r²SCAN gives a Zn atom (bonded to 4 O; to 5 O without the defect; 3.72 Å from the defect) at interstitial H (charge -1; as H on metal; nearest metals Zn at 1.7 Å, Ga at 1.9 Å, Zn at 2.4 Å, Ga at 2.5 Å and In at 3.4 Å) in a-In–Ga–Zn–O with cation ratio In:Ga:Zn = 1:2:1 (remark: such values missed their lab check; a learned potential made the glass; usually not the lowest form at this charge) a quadrupole coupling C_Q of ⁶⁷Zn of -22.3 MHz and a field-gradient asymmetry η of 0.34.
DD-PBE0 on HSE06 geometries gives a nearest-neighbor Al_Ge–N_Ge pair in germanium-I (at the measured lattice, charge -1, spin 1/2, about Cs symmetry, nucleus: Ge with 3 Ge at 2.45 to 2.46 Å, with the most spin) (remark: this charge is never the stable one) a net spin on the atom (in its Voronoi cell) of 0.351 electrons.
harmonic transition-state theory on rev-vdW-DF2 gives the reaction MoO2Br2* → MoO2Br* + Br* on Mo(321) precovered with 6.3 Br per nm² (1.11 nm² cell) (remark: this method missed its lab check on clean surfaces' barriers; the layer rearranges into a higher form than its reference, and a lower one may exist; the saddle has no imaginary mode on a rigid slab; may be too fast, as any rise to the separated fragments isn't counted) a log10 of the forward rate constant in s⁻¹ (200 °C) of 8.3, a log10 of the forward rate constant in s⁻¹ (300 °C) of 9.1 and a log10 of the forward rate constant in s⁻¹ (400 °C) of 9.6.
r2SCAN with half a core hole predicts that an O atom (neighbours Ga at 1.86 Å (which has 4 O), Ga at 2.06 Å (6 O), In at 2.20 Å (5 O), In at 2.23 Å (5 O)) in a-In–Ga–Zn–O with cation ratio In:Ga:Zn = 2:3:1 (quenched structure 4, no defects, broadening of 1 eV, energy axis shifted so the ZnO peak matches experiment) (remark: such values missed their lab check; a learned potential made the glass) has an onset of the O K-edge absorption (where the cross-section reaches 0.25 Mb) of 532.24 eV, a centroid of the O K-edge absorption (over 528 to 548 eV) of 538.89 eV, a peak energy of the O K-edge absorption (1st of 3 peaks) of 533.8 eV, a peak energy of the O K-edge absorption (2nd of 3 peaks) of 537.5 eV and a peak energy of the O K-edge absorption (3rd of 3 peaks) of 539.6 eV.
r2SCAN on r2SCAN+rVV10 geometries gives a C atom (in C9H21O3Ti; bonded to 3 H and C; one of 6 alike) of the adsorbed product of the step Ti(OiPr)4 → Ti(OiPr)3* + OiPr* on bare TiN(100) (coverage 0.86 per nm²) (remark: not fully relaxed in its magnetic state; the product may have lower forms; the hole is probably overscreened in this small cell) a Bader charge of C (with the core hole, counting its charge) of -1.14 e and an adsorbate's gain of Bader electrons with the core hole (which overstates the charge transfer) of 0.68.
r2SCAN ΔSCF on r2SCAN+rVV10 geometries gives an N atom (in a molecule with no bond to the surface; bonded to 2 C) of intact adsorbed 1,2,4-triazole on (101) face of alpha-cristobalite SiO2 with 2.4 O-bound trimethylsilyl groups and 2.4 OH groups per square nanometre (θ = 0.61 nm⁻²) (remark: its lab check passed, but had no case like this; one of several forms of this termination) a core-level N 1s binding energy (from the vacuum level of the adsorbate-free surface, calibrated to one measured line) of 404.03 eV.
rev-vdW-DF2 gives Hf(NH2)(HI)I adsorbed on Hf/N-terminated HfN(100) (remark: some starts fell apart, so it may be short-lived) a net Bader charge on the adsorbate of -0.40 e, a work function change on adsorption (one adsorbate per 1.03 nm²) of 0.97 eV and a highest harmonic wavenumber of the adsorbate of 3407 cm-1.
HISS gives the point defect W_Al in wurtzite aluminium nitride in P63mc, #186 (total magnetic moment 1 μB for q = +2 and 2 μB for q = +1) (remark: this method missed its lab check) a transition level above valence band (+2/+1) of 2.60 eV and a transition level below conduction band (+2/+1) of 4.02 eV.
HSE06 on r2SCAN+rVV10 geometries predicts that the P21/c monoclinic phase of ZrO2 with Tm dopants at 12.5% of cation sites and charge-neutralizing O vacancies at 3.12% of sites (fully relaxed Zr28Tm4O62 supercell, one special quasi-random structure) (remark: not checked against measurements; 4f levels left out) has a calculated band gap (counting any defect levels) of 5.21 eV.
HSE06+D3(BJ) gives an interstitial O atom close to the interface of amorphous SiO2 with single-layer MoS2 (0.2 Å into the monolayer MoS2 from interface 1, bonded to 1 S at charge 0, bonded to 1 S at charge -2) (remark: one site in one model; one charge is only metastable; includes a wider rearrangement of the stack; not converged with the cell's size; a charge may be bound only by the small cell; this method missed its lab check) a transition level above valence band of monolayer MoS2 (-1/-2) of 2.39 eV, a transition level below conduction band of monolayer MoS2 (-1/-2) of -0.27 eV, a transition level above valence band of amorphous SiO2 (-1/-2) of 5.08 eV and a transition level below conduction band of amorphous SiO2 (-1/-2) of 2.39 eV.
HSE06 ΔSCF on r2SCAN+rVV10 geometries predicts that a surface O atom (bonded to 3 Zr, and to Sn of the adsorbate; 0.4 Å below the adsorbate-free surface's top heavy atom) beside intact adsorbed Sn(NMe2)4 on bare monoclinic ZrO2(-111) (coverage 0.75 per nm²) (remark: its lab check passed, but had no case like this) has a core-level O 1s binding energy (from the vacuum level of the adsorbate-free surface, calibrated to one measured line) of 534.94 eV and a core-level O 1s binding-energy shift (relative to the substrate's own line) of -0.24 eV.
r2SCAN on HSE06 geometries predicts that Ta on Hf's site next to interstitial H in monoclinic HfO2 in P21/c (charge -1, spin 1/2, about C1 symmetry, nucleus: O with 2 Hf at 2.01 to 2.09 Å, 1 Ta at 2.09 Å and 1 H at 2.14 Å, 2.09 Å from the atom with the most spin) (remark: in a test radical the isotropic part was over 25% off the all-electron value) has an isotropic ¹⁷O hyperfine coupling a of -1.71 MHz and an axial ¹⁷O hyperfine coupling b (A∥ = a + 2b) of -3.70 MHz.
r2SCAN+rVV10 gives an adatom of Zr on free-standing monolayer ZrNCl (β) (remark: a further charge may be stable) a most stable charge with Fermi level in mid gap of 2 e.
PBEsol on r2SCAN geometries gives vacancy-assisted Bi migration in V2N (divanadium nitride) in P-31m, #162 (replacing vanadium, with a vanadium-site vacancy as its partner) (remark: not checked against measurements; activation energies built on it missed their lab check) a migration barrier (within the (001) plane) of 3.77 eV, a upper bound on the migration barrier (in all three dimensions) of 4.08 eV and a top of the highest hop in which the guest moves (above the lowest guest-vacancy pair) of 3.14 eV.
r²SCAN predicts that the point defect Pt_Mg in ordered Mg0.5Zn0.5O in Pmc21, #26 (ordered phase of the alloy) has a Bader charge of the Pt atom (defect charge +3) of 1.61 e, a Bader charge of the Pt atom (defect charge +2) of 1.40 e, a Bader charge of the Pt atom (defect charge -1) of 0.19 e and a Bader charge of the Pt atom (defect charge -2) of -0.27 e.
rev-vdW-DF2 predicts that the step AlH3* + CuI* → AlH3I* + Cu* on the η2-CuAl(001) surface terminated by Al/Cu (setting b < c < a) has a Cu-I distance in the transition state (breaking bond) of 3.77 Å, a Al-I distance in the transition state (forming bond) of 3.95 Å, a magnitude of the transition state's imaginary frequency (rigid slab) of 24 cm-1, a net Bader charge on the adsorbate in the transition state of -1.73 e and a zero-point correction to the forward barrier of -0.01 eV.
rev-vdW-DF2 predicts that the elementary step CH3NHCH2CH2N(CH3)CH3* + * → CH3N(CH3)CH2CH2NCH3* + H* on Ni2Al3(10-11) with Al termination has a N-H distance in the transition state (breaking bond) of 1.49 Å, a magnitude of the transition state's imaginary frequency (rigid slab) of 1338 cm-1, a net Bader charge on the adsorbate in the transition state of -1.01 e and a zero-point correction to the forward barrier of -0.23 eV.
rev-vdW-DF2 predicts that HCOOH/Ir(211) with 1.6 acac nm⁻² preadsorbed (1.82 nm² cell, acac: acetylacetonate) (remark: the layer rearranges into a lower form than its reference; the search may have missed a lower arrangement of the layer) has a net Bader charge on the adsorbate of 0.01 e, a work function change on adsorption of -0.24 eV and a highest harmonic wavenumber of the adsorbate of 3033 cm-1.
PBEsol on HSE06 geometries gives a nearest-neighbor B_Si–Se_Si pair in diamond cubic elemental silicon (charge 0, spin 1/2, about Cs symmetry, nucleus: Si with 3 Si at 2.34 to 2.35 Å and 1 Se at 2.51 Å, 4.02 Å from the atom with the most spin) (remark: probably depends on the cell's size) a net spin on the atom (in its Voronoi cell) of 0.080 electrons.
ωB97M-V/SMD//B3LYP-D4 predicts that cleavage of the GeH-Ge back bond (the Ge-Ge bond) by aqueous HF2⁻ at a corner of a ten-atom Ge cluster capped with H, representing a Ge(111) face (1 M etchant, +3 explicit H2O, direct reaction, no adduct formed) (remark: this method missed its lab check; no saddle was found, so a constrained structure stands in for it) has an electronic energy of the first transition state relative to the separated reactants (Ge-F forms, Ge-Ge breaks and 2 H transfers) of 96.6 kJ/mol.
LAK on r2SCAN geometries gives an O atom (bonded to 1 In and 2 Ga; 2.71 Å from the defect) at interstitial H (charge -1; as H on metal; nearest metals Ga at 1.7 Å, Ga at 1.9 Å, In at 3.3 Å, Ga at 3.4 Å and Ga at 3.4 Å) in amorphous ternary oxide containing indium and gallium in a mole ratio of 1 to 2 (remark: such values missed their lab check; a learned potential made the glass; usually not the lowest form at this charge) a quadrupole coupling C_Q of ¹⁷O of 4.52 MHz.
r2SCAN+rVV10 predicts that 2H-MoSe2 (space group P63/mmc) with Fe replacing 4.17% of the Mo atoms (6.7×10²⁰ cm⁻³) (bulk layered crystal, periodic array of neutral dopants, at the undoped r2SCAN+rVV10 lattice, site symmetry mm2) (remark: not checked against measurements; another form is close in energy, and other methods may prefer it) has a mean linear lattice strain if the cell were freed of -0.036 %, a lattice strain along c if the cell were freed of -0.187 %, a lattice strain perpendicular to c if the cell were freed of 0.040 %, a linear lattice strain per dopant density of -0.54 Å³ and a calculated change in the band gap from the dopants' lattice strain alone of -0.010 eV.
r²SCAN predicts that Pd on W's site in WO3 in P21/c has a distance from the Pd atom to its nearest neighbour, O (charge -3) of 1.95 Å and a displacement of the Pd atom from the lattice site (charge -3) of 0.21 Å.
r²SCAN predicts that mode I cleavage on (110) in BaZrO3 (barium zirconium oxide) in Pm-3m, #221 (Pm-3m perovskite structure) (remark: this method missed its lab check; leaves out plastic flow and lattice trapping) has a Griffith mode-I fracture toughness (lowest over the crack front's directions) of 0.84 MPa m^0.5 and a Griffith mode-I fracture toughness (highest over the crack front's directions) of 0.86 MPa m^0.5.